Calculated properties

According to HSE06 at r2SCAN's lattice, N on P's site in zinc-blende InP [F-43m] (charge 0, Td symmetry, local vibrational mode: the only one, 3-fold degenerate) has a harmonic wavenumber (64-site cell, one k-point) of 446 cm-1. At the TASK on r2SCAN geometries level, In2O3 (Ia-3) with Si on 6.25% of the In sites (1.9×10²¹ cm⁻³) (periodic array of neutral dopants, site beside 6 O, at the undoped r2SCAN lattice, site symmetry -3, no spin-orbit coupling) (remark: the same calculation in HSE06 missed its lab check; another form is close in energy, and other methods may prefer it) shows a theoretical change in the band gap on doping (between the host-like band edges) of -0.183 eV. At the PBEsol level, Be/Zr co-substituted wurtzite GaN with cation-site fractions of 16.7% Be and 16.7% Zr (stress-free, Ga₃₂Be₈Zr₈N₄₈ SQS supercell, one configuration) (remark: not checked against measurements) shows a lattice constant a of 3.208 Å and a lattice constant c of 5.079 Å. According to PW6B95-D3(BJ)//ωB97X-D3(BJ), the reactant complex of the gas-phase abstraction Ru(chd)(CO)3 + NH2 → Ru(cyclo[CH2CHCHCHCHCH])(CO)3 + NH3 (doublet; chd: 1,3-cyclohexadiene) (remark: not checked against measurements) has an enthalpy at 298 K relative to the separated reactants of -3.9 kJ/mol. According to PBEsol, monoclinic (P21/c) ZrO2 with Y on 12.5% of the cation sites and compensating vacancies on 3.12% of the O sites, with the dopants filling adjacent cation planes in turn, normal to the polar phase's a axis (stress-free, Zr28Y4O62 cell) has a mean static permittivity (at fixed strain) of 19.9, a mean optical permittivity of 5.10, a lowest principal static permittivity (at fixed strain) of 16.7, a middle principal static permittivity (at fixed strain) of 20.7 and a highest principal static permittivity (at fixed strain) of 22.2. According to optB88-vdW on rev-vdW-DF2 geometries, an ordered monolayer of the thiol C6H6S (R-SH → RS* + ½ H2, R = phenyl) on pristine Mo(110) (grafting density 4.09 molecules/nm², 2 per simulation cell) (remark: not checked against measurements) has a reaction energy per molecule (from the uncoated surface and the gas, negative if favourable) of -2.80 eV. At the B2GP-PLYP-D3(BJ)//ωB97X-D3(BJ) level, gas-phase CrOF₃ fragmenting into CrOF₂ and atomic fluorine (remark: not checked against measurements; spin-contaminated) shows a bond dissociation energy at 0 K of 2.92 eV. According to r2SCAN+rVV10, bis(cyclopentadienyl)dimethylhafnium adsorbed on a full inhibitor layer of butylphosphonic acid (bound by BuPO3H2 + OH* → PC4H10O3* + H2O; 3.4 per nm²), less one molecule per cell, on amorphous SiO2 with 4.1 OH per nm² (1.45 nm² cell) (remark: not checked against measurements; one patch of a glass that a learned potential made; the slab has a lower form) has a molecular adsorption energy (negative if bound) of -0.80 eV.